{"compound": "C54-Si2Ti", "system": "at 1.5 GPa", "method": "r²SCAN", "maximum first-shell Si–neighbour separation r_max [Å]": 2.782, "volumetric strain [%]": -0.992}
{"compound": "O4SiSn", "space_group": "Cmmm", "system": "+0.8% uniaxial strain along [100]", "method": "GGA-PBEsol", "maximum first-shell Si–neighbour separation r_max [Å]": 1.861, "average transverse strain [%]": -0.168}
{"compound": "SiO2", "space_group": "P1", "method": "GGA-PBEsol", "maximum first-shell Si–neighbour separation r_max [Å]": 1.652}
{"compound": "CoPt3Si8", "space_group": "Cmmm", "system": "+3% uniaxial strain along [001]", "method": "GGA-PBE", "maximum first-shell Si–neighbour separation r_max [Å]": 2.966, "average transverse strain [%]": -1.064}
{"compound": "GeO8Si3", "space_group": "Cmmm", "system": "+1.6% biaxial strain in the (001) plane", "method": "GGA-PBEsol", "maximum first-shell Si–neighbour separation r_max [Å]": 1.888, "strain along the (001) plane normal [%]": -0.819}